When lanthanum yttrium sulfide (La3YS6) (R-3, #148) is calculated with r²SCAN+rVV10, the energy separation between the two highest valence bands is 0.00 eV.
We ran DFT (r2SCAN) on chromium nickel germanide (CrNi14Ge) (P4/mmm, #123) and found that its absolute value of eQV_zz/h at the germanium nucleus is 1.02 MHz and its max. NQR freq. (Ge) is 0.171 MHz.
When intermetallic Cr2CoIr5 (Amm2, #38) is calculated with DFT (r2SCAN), the cell volume per atom is 13 Å3/atom.
When C11H6Cl2FN (P-1, #2) is calculated with hybrid DFT (HSE06), the computed energy gap is 4.2 eV.